First-principles data

We ran PBEsol on intergranular diffusion of tungsten along the Σ5(310)[001] symmetrical tilt boundary of bcc molybdenum (remark: the same calculation in r2SCAN missed its lab check) and found that its E_seg relative to the most stable bulk Mo site (negative = bound) is 0.00 eV. We ran r2SCAN+rVV10 on r2SCAN geometries on a single Ir interstitial in amorphous SiOₓ, x = 1.75 (E_F at midgap) (remark: not checked against measurements; the glass is a bond-switching model; no lower charge was tried) and found that its thermodynamically stable charge state is -1 e. When the band of the symmetric W-C stretch of C bonded to O, Ru and three W (mixed with the Ru-C stretch of C bonded to O, Ru and three W; one mode per cell) at the reacting site after the step Ru(dmbd)(CO)3 → Ru(dmbd)(CO)2* + CO* (dmbd = 2,3-dimethylbutadiene) on clean (110) surface of tungsten (simulation cell of 1.1 nm²) is calculated with rev-vdW-DF2 (remark: not checked against measurements; the product may have lower forms), the integrated IR absorption intensity per cell, polarised along the surface normal is 6.9 km/mol. We ran r2SCAN+rVV10//rev-vdW-DF2 on decomposition of adsorbed CHCCHCO to adsorbed CHCCH and adsorbed CO on the Rh(100) surface (remark: the same calculation in rev-vdW-DF2 missed its lab check) and found that its E_a from the adsorbed reactant is 0.65 eV and its apparent activation energy relative to the gas-phase reactant is -4.37 eV. When a pair made of O on the N site and a Ga vacancy in gallium nitride (total spin moment of 2 μB in the 0 charge state and 1 μB in the -1 charge state) is calculated with r²SCAN (remark: the spin is unsure; from an extrapolated curve; such barriers missed their lab check, and real ones can be far lower), the classical barrier for electron capture at charge state 0 (configuration-coordinate diagram) is 0.82 eV. When helium trapped by the carbon vacancy in titanium carbide in Fm3̄m, no. 225 (He coordination: 6 Ti + 12 C) is calculated with PBEsol on rescaled r2SCAN geometries (remark: not checked against measurements), the interstitial He–vacancy binding energy without zero-point correction (positive = attractive) is 2.61 eV and the trapping energy of interstitial helium at the vacancy (positive if trapping is favourable, including r2SCAN zero-point energy) is 2.63 eV. When the reaction of Rh(OH)₂Cl with H₂O to form Rh(OH)₃ and HCl in the gas phase is calculated with transition-state theory with Eckart tunneling on ωB97M-V//ωB97X-D3(BJ) (remark: this method missed its lab check on rates), the log10 k at 100 °C (high-pressure limit, k in cm³ molecule⁻¹ s⁻¹) is -21.0, the log10 k at 200 °C (high-pressure limit, k in cm³ molecule⁻¹ s⁻¹) is -19.3, the log10 k at 300 °C (high-pressure limit, k in cm³ molecule⁻¹ s⁻¹) is -18.2 and the log10 k at 400 °C (high-pressure limit, k in cm³ molecule⁻¹ s⁻¹) is -17.4. We ran DD-r2SCAN on Ti on the Zr site in monoclinic zirconia in P2₁/c, no. 14 (total spin moment of 2 μB in the +2 charge state and 1 μB in the +1 charge state) (remark: the same atoms are lower as another defect; the host also self-traps holes; such values missed their lab check) and found that its vertical photoionisation energy for hole release from charge state +2 is 2.00 eV. We ran RPBE on an ordered alloy with antimony at a site fraction x = 1/8 on the phosphorus sublattice of indium phosphide in F4̄3m, no. 216 (charge-neutral In₈P₇Sb cell with F4̄3m symmetry, sheared on the (111) plane in the [112̄] direction, remaining stresses relaxed to zero) and found that its true shear stress at a shear strain of 21% is 3.22 GPa, its true shear stress at a shear strain of 24.5% is 3.47 GPa, its true shear stress at a shear strain of 28% is 3.65 GPa, its true shear stress at a shear strain of 31.5% is 3.69 GPa, its true shear stress at a shear strain of 33.2% is 3.62 GPa and its true shear stress at a shear strain of 35% is 3.52 GPa. We ran r²SCAN on a pair made of Zr on the Ga site and a Ga vacancy in beta-gallium oxide in C2/m, no. 12 (Ga site (4 × O, 1.84–1.87 Å), q = -2) (remark: such values missed their lab check, which had only other elements) and found that its initial-state Ga 2p BE shift vs. the perfect crystal (avg. of 4 atoms, 2.9 Å from defect center) is -0.53 eV and its initial-state Ga 2p BE shift vs. the perfect crystal (avg. of 3 atoms, 3.4 Å from defect center) is -0.57 eV. When a pair made of F on the O site and W on the Hf site in HZO in Pc, no. 7 (polar orthorhombic phase, Hf and Zr in alternate (001) planes, charge 0, spin 3/2, on the O site with 2 Hf and 1 Zr at a mean 2.11 Å, about C1 symmetry, nucleus: Zr with 7 O at 2.04 to 2.25 Å, 3.35 Å from the atom with the most spin) is calculated with HSE06, the N↑ − N↓ in the atom's Voronoi cell is 0.009 electrons, the s contribution to the site's PAW-sphere spin magnetisation is 0.003 electrons and the d-projected spin magnetization within the atom's PAW sphere is 0.006 electrons. We ran HSE06-D3(BJ)//r2SCAN+rVV10 on the reaction OH* + HCOOH → O2CH* + H2O (surface group's replacement) on hydroxylated wurtzite ZnO(0001) with 5.6 bridging OH/nm² (surface supercell of 1.08 nm²) (remark: not checked against measurements; the polar slab has an unscreened field) and found that its reaction energy at the most stable site found, from separated reactants to separated products is -1.13 eV. We ran r2SCAN+rVV10//rev-vdW-DF2 on the elementary step cyclo[CH₂CH₂CH₂CH₂CH₂CH]* → cyclo[CH₂CH₂CH₂CH₂CHCH]* + H* on the Ir(100) surface (remark: not checked against measurements) and found that its energy of reaction with all species adsorbed separately is -0.71 eV. When Ni on the Al site in InAl₃As₄ in P4̄3m, no. 215 (chemically ordered alloy) is calculated with r2SCAN with HSE06 band edges (remark: less sure for a partly filled d or f shell; this method missed its lab check), the (-/0) CTL above the VBM is 0.64 eV, the (-/0) CTL below the CBM is 1.51 eV, the (2-/-) CTL above the VBM is 1.80 eV and the (2-/-) CTL below the CBM is 0.35 eV. We ran rev-vdW-DF2 on adsorbed ZrHCl₃ on the Al-terminated ZrAl₃(110) slab in the D0₂₃ structure and found that its total net Bader charge summed over the adsorbate atoms is -1.54 e, its ΔWF on adsorption, 1.47 nm² per adsorbate is 0.15 eV and its top harmonic vibrational frequency of the adsorbed species is 1283 cm⁻¹. We ran r2SCAN+rVV10 on a C atom (in C2H5Zn; bonded to 3 H and C) of reacted ZnEt2 (split into C2H5Zn (on Ta) and C2H5 (on Ta)) on clean (110) surface of tantalum (coverage 0.81 × 10¹⁴ cm⁻²) (remark: other products may be lower) and found that its minimum C–H bond length is 1.09 Å, its length of the longest carbon–hydrogen bond is 1.10 Å, its C-C bond distance is 1.53 Å and its vertical position with respect to the top non-H surface atom prior to adsorption is 4.6 Å. When Sc substituting for one Ti atom 4.6 Å beneath the Si/Ti-terminated (131) surface of C54 TiSi₂ (a < b < c setting) is calculated with RPBE on rescaled rev-vdW-DF2 geometries (remark: the same calculation in rev-vdW-DF2 missed its lab check on pure metals), the ΔE_sub (Sc from Sc(s), Ti to Ti(s)) is 0.74 eV. When a pair made of F on the O site and S on the O site in alpha-quartz silica (charge 0, spin 1/2, about C1 symmetry, nucleus: S with 2 Si at 2.07 to 2.11 Å, part of the defect, 2.11 Å from the atom with the most spin) is calculated with r2SCAN on HSE06 geometries (remark: this charge is never the stable one; the isotropic part lacks core polarization), the isotropic hyperfine parameter a for ³³S is 15.7 MHz and the b(³³S) [A∥ = a + 2b] is 15.4 MHz. We ran r2SCAN ΔSCF on an O atom (neighbours Ga at 1.88 Å (which has 4 O), Zn at 2.09 Å (4 O), In at 2.21 Å (5 O), Ga at 2.23 Å (5 O); 2.1 Å from the defect) at an O vacancy (charge +2; the missing O was bonded to 1 In and 2 Ga; nearest metals In at 2.0 Å, Ga at 2.3 Å, Ga at 2.5 Å, Ga at 3.5 Å and Ga at 3.7 Å) in amorphous indium gallium zinc oxide with an atomic ratio of In:Ga:Zn = 2:3:1 (remark: not checked against measurements; a learned potential made the glass; includes a lasting rearrangement of the glass; without the cell's charged background, about 0.2 eV higher per unit of positive charge) and found that its O 1s core-level binding energy shift relative to the O average in the defect-free film is 1.21 eV. When Co on Al's site in α-Al2O3 in R-3c (charge -1, spin 3/2, about C3 symmetry, nucleus: Al with 6 O at 1.86 to 1.98 Å, 3.44 Å from the atom with the most spin, mean of 3 alike) is calculated with PBEsol on HSE06 geometries, the ²⁷Al quadrupolar coupling constant is -4.26 MHz and the N↑ − N↓ in the atom's Voronoi cell is 0.002 electrons. When an In atom (with a share of the trapped electrons; neighbours O at 2.14, 2.20, 2.28, 2.34, 2.53 and 2.62 Å; nearest metal In at 2.69 Å; 2.66 Å from the defect) at interstitial H (charge -1; as a hydroxyl; nearest metals Ga at 2.4 Å, Ga at 2.6 Å, In at 2.7 Å, Ga at 2.9 Å and In at 2.9 Å) in amorphous In-Ga oxide (In:Ga = 1:2) is calculated with r²SCAN (remark: not checked against measurements; a learned potential made the glass; metals trap two of the electrons, and in HSE06 such forms are almost never as stable as charge +1; includes a lasting rearrangement of the glass; without the cell's charged background, about 0.2 eV higher per unit of positive charge; with the core hole its sign may differ), the In 1s binding energy shift in the initial-state approximation, relative to the In mean in the pristine film is 0.29 eV and the initial-state In 1s core-level shift (CLS) from the same atom's binding energy in the pristine structure is 0.38 eV. When the aqueous conversion of [WO2(C2HO4)(C2O4)(H2O)]⁻ (distorted octahedral, singlet, ligand bound by 3 carboxyl O, protonated at carboxyl O) to [WO(C2O4)2(OH)]⁻ (octahedral, singlet, ligand bound by 4 carboxyl O) (balanced by liquid water; ligand, in any protonation state: oxalate) is calculated with r2SCAN-D4/SMD//B3LYP-D4 with no outer waters (remark: not checked against measurements), the standard Gibbs energy change at 25 °C is -7.7 kJ/mol. We ran LAK on r2SCAN geometries on an O atom (bonded to 2 Ga and 1 Zn; 3.21 Å from the defect) at interstitial H (charge -1; as H on metal; nearest metals Ga at 1.8 Å, Zn at 1.8 Å, Zn at 2.8 Å, In at 2.9 Å and Ga at 3.1 Å) in amorphous indium gallium zinc oxide with an atomic ratio of In:Ga:Zn = 1:3:2 (remark: such values missed their lab check; a learned potential made the glass; usually not the lowest form at this charge; the sign means little, as η is near 1) and found that its oxygen-17 quadrupolar coupling C_Q is -4.63 MHz. We ran r2SCAN+rVV10 on the etch step F2(g) → F (on a further Si) + F (on the site's neighbour Ge and the site's own Si), with the surface's Ge-Si (the named bond) parted (the first reaction of F2 near the Si-Ge back bond of (*Ge)2(*GeF)SiF; Ge in place of three of the site's Si neighbours) on Si(100)-(2×1), with one F on each dimer atom (1.18 nm² cell) (remark: not checked against measurements) and found that its energy change on adsorption of the intact reactant (negative if bound) is -0.20 eV and its reaction energy from separated reactants to product is -5.86 eV.